When a (001) slab of U-Pt compound UPt (Cmcm, orthorhombic) (film 6.0 angstroms in thickness) is calculated with PBEsol+SOC (remark: doubtful), the surface energy σ is 1.70 J/m^2.
When a (10-10) slab of Sc-Ir-Ga-Al compound Sc3IrGa2Al3 (P-62m, hexagonal) (film 11.5 angstroms in thickness) is calculated with DFT (PBEsol), the surface energy σ is 1.78 J/m^2.
We ran hybrid DFT (HSE06) on a (001) slab of Pd-Al compound Pd4Al (P213, cubic) (film 9.9 angstroms in thickness) (remark: doubtful: it includes the strain energy of another functional's geometry) and found that its surface energy σ is 1.53 J/m^2.
We ran DFT (PBEsol) on a (001) slab of Mg-Zr-Rh compound MgZrRh (Pnma, orthorhombic) (film 12.2 angstroms in thickness) and found that its surface energy σ is 2.01 J/m^2.
When a (100) slab of cadmium mercury zinc telluride (CdHg3ZnTe5) (Imm2, orthorhombic) (film 6.8 angstroms in thickness) is calculated with DFT (PBEsol), the surface energy σ is 0.24 J/m^2.
We ran DFT (LDA) on a (110) slab of Sc-Zr-Zn compound ScZrZn2 (Fm-3m, cubic) (film 11.6 angstroms in thickness) (remark: doubtful: it includes the strain energy of another functional's geometry) and found that its surface energy σ is 1.68 J/m^2.
When a (110) slab of Y-Pd-Al compound Y5PdAl4 (P4/mmm, tetragonal) (film 5.0 angstroms in thickness) is calculated with DFT (r2SCAN), the surface energy σ is 1.12 J/m^2.
We ran TM on a (100) slab of rubidium oxide (RbO8) (C2/m, monoclinic) (film 10.5 angstroms in thickness) (remark: doubtful: it includes the strain energy of another functional's geometry) and found that its surface energy σ is 0.14 J/m^2.
When a (010) slab of Fe-Pt-Ga compound FePt3Ga (C2/c, monoclinic) (film 7.2 angstroms in thickness) is calculated with SevenNet-0 (machine-learned potential), the surface energy σ is 1.48 J/m^2.
We ran MACE-MPA-0 (machine-learned potential) on a (110) slab of La-Cu-Zn compound La4CuZn (P4/mmm, tetragonal) (film 10.5 angstroms in thickness) and found that its surface energy σ is 0.69 J/m^2.
We ran hybrid DFT (HSE06) on a (001) slab of Te (Pm-3m, cubic) (film 6.5 angstroms in thickness) (remark: doubtful: it includes the strain energy of another functional's geometry) and found that its surface energy σ is 0.28 J/m^2.
We ran PBEsol+SOC on a (100) slab of Mn-Ni compound MnNi3 (I4/mmm, tetragonal) (film 3.5 angstroms in thickness) (remark: not the ground state) and found that its surface energy σ is 2.44 J/m^2.
We ran DFT (PBEsol) on a (10-11) slab of Ba-Au compound Ba2Au3 (R-3m, rhombohedral) (film 12.2 angstroms in thickness) and found that its surface energy σ is 0.69 J/m^2.
When a (110) slab of hafnium tantalum carbide (HfTa4C5) (I4/mmm, tetragonal) (film 8.9 angstroms in thickness) is calculated with DFT (r2SCAN), the surface energy σ is 1.59 J/m^2.
We ran hybrid DFT (HSE06) on a (010) slab of calcium lanthanum nitride (Ca5LaN4) (C2/m, monoclinic) (film 5.4 angstroms in thickness) (remark: doubtful: it includes the strain energy of another functional's geometry) and found that its surface energy σ is 1.11 J/m^2.
When a (100) slab of ordered GaP0.8As0.2 (I-4m2, tetragonal) (film 7.8 angstroms in thickness) is calculated with AM05 (remark: doubtful: it includes the strain energy of another functional's geometry), the surface energy σ is 0.79 J/m^2.
We ran PBEsol+SOC on the (110) surface of ScHfCo2 (P4/mmm) (4.4 Å film) (remark: doubtful: it includes the strain energy of another functional's geometry) and found that its surface energy σ is 1.79 J/m^2.
When a (100) slab of V-Ir compound V9Ir (C2/m, monoclinic) (film 12.0 angstroms in thickness) is calculated with r²SCAN+SOC, the surface energy σ is 3.42 J/m^2.
We ran AM05 on a (110) slab of chalcopyrite ZnSnN2 (film 6.7 angstroms in thickness) (remark: doubtful: it includes the strain energy of another functional's geometry) and found that its surface energy σ is 1.66 J/m^2.
We ran SG4 on a (100) slab of Ta-Nb-Ni compound TaNbNi (Fddd, orthorhombic) (film 6.3 angstroms in thickness) (remark: doubtful: it includes the strain energy of another functional's geometry) and found that its surface energy σ is 2.77 J/m^2.
When a (100) slab of francium rubidium tantalum telluride (FrRb2TaTe4) (I-42m, tetragonal) (film 8.7 angstroms in thickness) is calculated with PET-MAD-S 1.6+D3(BJ) (machine-learned potential), the surface energy σ is 0.25 J/m^2.
When the (110) surface of Ag2O3 (Fdd2) (16.2 Å film) is calculated with DFT (PBEsol), the surface energy σ is 1.46 J/m^2.
When the (110) surface of Al2AsBi (I-42d) (8.5 Å film) is calculated with rev-vdW-DF2 (remark: doubtful: it includes the strain energy of another functional's geometry), the surface energy σ is 0.65 J/m^2.
When a (11-20) slab of calcium zinc germanide (CaZnGe) (P63/mmc, hexagonal) (film 8.5 angstroms in thickness) is calculated with PET-OMat-S (machine-learned potential), the surface energy σ is 0.98 J/m^2.